According to HSE06, LiZnBO3 (space group Cm, #8) has a formation energy from the elements of -2.17 eV/atom. At the HSE06 level, CaLa2TiO6 (space group P21/c, #14) shows a theoretical bandgap energy of 4.98 eV.